Computed values

Compound & Space group & Case & Method & Surface energy γ [J m-2] \\
\hline
AlNbO4 & P21212 & (010) surface, 4.9 Å film & HSE06 & 1.02 \\
PtRhLa$_{2}$P$_{2}$ & P$\bar{6}$m2, no. 187 & (11$\bar{2}$0) facet, 6.2-Å-thick slab & r²SCAN+D3(BJ) & 1.64 \\